We ran HISS on V_O–H complex near the a-Al2O3/a-InGaZn4O7 interface (0.7 Å deep in a-Al2O3, measured from interface 1) (remark: one site in one model; shallow levels aren't counted; the passivant doesn't stay bonded at the defect; includes a wider rearrangement of the stack; its depth differs with its charge) and found that its equilibrium charge state over the entire bandgap of amorphous InGaZn4O7 is 3 e.